First-principles data

[r2SCAN] Y3ScGa2Se6 (space group Cm), +1.6% isotropic strain within the (100) plane: distance from gallium to the furthest atom in its first coordination sphere = 3.456 Å, out-of-plane strain normal to (100) = -0.982 %